{"compound": "Ti2RuNiAl2", "space_group": "P-6m2", "method": "PET-OMat-S (machine-learned potential)", "bulk modulus B_0 [GPa]": 145}
{"compound": "La6Cd3In", "space_group": "Pmm2", "method": "PET-MAD-S 1.6 (machine-learned potential)", "bulk modulus B_0 [GPa]": 46}
{"compound": "ZrSc2Pt3Pd3In3", "space_group": "Imm2", "method": "MACE-MPA-0 (machine-learned potential)", "bulk modulus B_0 [GPa]": 122}
{"compound": "Hf2Au3Ag", "space_group": "P4mm", "method": "PET-OMat-S (machine-learned potential)", "bulk modulus B_0 [GPa]": 144}
{"compound": "Pb2Si3Ge3", "space_group": "Cm", "method": "PBEsol", "bulk modulus B_0 [GPa]": 57}
{"compound": "RbMgN3O6", "space_group": "R3", "method": "PBEsol", "bulk modulus B_0 [GPa]": 33}
{"compound": "ScAl2Si2", "space_group": "P-3m1", "method": "PET-MAD-S 1.6 (machine-learned potential)", "bulk modulus B_0 [GPa]": 84}
{"compound": "Li4Al4SiGe3", "space_group": "P-43m", "method": "PET-OMAD-S (machine-learned potential)", "bulk modulus B_0 [GPa]": 59}
{"compound": "Pb2CdI6", "space_group": "P-31m", "method": "PET-OMAD-S+D3(BJ) (machine-learned potential)", "bulk modulus B_0 [GPa]": 19}
{"compound": "Ta2WMoN4", "space_group": "Amm2", "method": "PBEsol", "bulk modulus B_0 [GPa]": 374}
{"compound": "PtAu2Zn", "space_group": "P4mm", "method": "PET-OMat-S (machine-learned potential)", "bulk modulus B_0 [GPa]": 145}
{"compound": "WAs2", "space_group": "P-6m2", "method": "MACE-MPA-0 (machine-learned potential)", "bulk modulus B_0 [GPa]": 119}